{"formula": "Ni5AuIn9", "sg": "P31m", "xc": "HSE12s", "average volume per atom [Å³/atom]": 18.2}